Simulation summary

compound, space group, case, theory, remark, surface formation energy [J/m2]
scandium zirconium nitride Sc5ZrN6, No. 12, "(010) facet, 14.3 Å thick", rMS-RPBEl, doubtful: it includes the strain energy of another functional's geometry, 2.66
In5Al intermetallic, No. 65, "(100) facet, 10.1 Å thick", HSEsol, doubtful: it includes the strain energy of another functional's geometry, 0.42
magnesium copper aluminum germanide Mg3CuAl3Ge2, No. 189, "(10-10) facet, 5.8 Å thick", DFT (r2SCAN), -, 1.00
Ba6IrPt intermetallic, No. 148, "(11-20) facet, 11.4 Å thick", r²SCAN+SOC, doubtful: it includes the strain energy of another functional's geometry, 0.47
cesium palladium gold oxide Cs2PdAuO4, No. 38, "(010) facet, 7.8 Å thick", hybrid DFT (HSE06), doubtful: it includes the strain energy of another functional's geometry, 0.16
ordered Cd0.2Hg0.4Zn0.4Se, No. 44, "(100) facet, 8.3 Å thick", SG4, doubtful: it includes the strain energy of another functional's geometry, 0.24
BaPdAg2Ga4 intermetallic, No. 166, "(10-10) facet, 3.8 Å thick", DFT (r2SCAN), -, 0.83
cadmium tin telluride CdSn4Te5, No. 79, "(100) facet, 9.8 Å thick", DFT (PBEsol), -, 0.30
ordered In0.8Ga0.2P0.4As0.6, No. 5, "(100) facet, 18.7 Å thick", DFT (PBEsol), -, 0.85
AlB2-type yttrium diboride, No. 191, "(10-11) facet, 15.9 Å thick", r²SCAN+D3(BJ), -, 2.08
CuInSn2, P4/mmm, "(110) surface, 9.1 Å film", hybrid DFT (HSE06), doubtful: it includes the strain energy of another functional's geometry, 0.35
In2GaPSb2, No. 156, "(11-20) facet, 6.5 Å thick", DFT (PBEsol), -, 0.52